Computed values

crystal & space group & method & net magnetic moment μ [μ_B/atom] \\
\hline
MgTe$_2$ & #14 & r²SCAN & 0.00 \\
B2 MgLu & - & r²SCAN & 0.00 \\
CuRbF$_4$ & #63 & r²SCAN & 0.00 \\
Co$_2$MnV & #225 & GGA-PBE & 1.44 \\
GaLi$_7$Si & #156 & r²SCAN & 0.00 \\
AuRbO$_2$ & #63 & GGA-PBE & 0.00 \\
Cu$_4$NaSb$_2$ & #166 & r²SCAN+rVV10 & 0.00 \\
PdV2S4 & I-4m2 & r²SCAN & 0.00 \\